At the r2SCAN level, Ba2PdAu7 (space group P-4m2, tetragonal) shows an average interband ε₂ between 800 and 2500 nm of 34.

At the r2SCAN level, Hf3Pt12Ga (space group P4/mmm, tetragonal) shows an average interband ε₂ between 800 and 2500 nm of 20.

At the r2SCAN level, CaMgAu5 (space group I-4m2, tetragonal) shows an average interband ε₂ between 800 and 2500 nm of 40.

At the r2SCAN level, NiPS (space group P2_1/c, monoclinic) shows an average interband ε₂ between 800 and 2500 nm of 18.

At the r2SCAN+rVV10 level, ZnTe (space group Cmcm, orthorhombic) shows an average interband ε₂ between 800 and 2500 nm of 1.5.

At the r2SCAN level, Ti4TaNi5Sn5 (space group R3m, rhombohedral) shows an average interband ε₂ between 800 and 2500 nm of 3.9.

At the r2SCAN level, Y2In (space group P63/mmc) shows an average interband ε₂ between 800 and 2500 nm of 24.

According to r2SCAN, YMgPd2As2 (space group P6_3/mmc, hexagonal) has an average interband ε₂ between 800 and 2500 nm of 12.

At the r2SCAN level, ZrRu4Zn2Ge (space group P4/mmm, tetragonal) shows an average interband ε₂ between 800 and 2500 nm of 36.

According to r2SCAN, ScAgAs2 (space group P4/nmm) has an average interband ε₂ between 800 and 2500 nm of 20.

According to r2SCAN, Ba4PdAu (space group P4/mmm) has an average interband ε₂ between 800 and 2500 nm of 26.

At the r2SCAN level, HfNbB3 (space group Cmcm, orthorhombic) shows an average interband ε₂ between 800 and 2500 nm of 34.